DFT results

PBEsol+D3 predicts that rhombohedral KPF₆ (R-3) has a calculated bandgap of 7.5 eV.